First-principles data

- Ti2VSi2 [P4/mbm], +1% uniaxial strain along [110]: DFT-PBEsol V/N 14.2 Å³/atom
- InGa3As3N [Pm], +1.2% uniaxial strain along [001]: DFT (r2SCAN) V/N 20.8 Å³/atom